{"formula": "ordered Ba0.5Sr0.5TiO3", "sg": "R3m, #160", "case": "neutral barium self-interstitial (Ba(i)), 30-atom supercell", "xc": "DFT-PBE", "maximum change in position of a host atom [Å]": 1.417}
{"formula": "Heusler LiAg2Sn", "case": "neutral lithium-on-silver antisite (Li(Ag)), 32-atom supercell", "xc": "DFT-PBEsol", "D(E) averaged from about 0.4 eV below to about 0.4 eV above EF [states/eV per atom]": 0.223}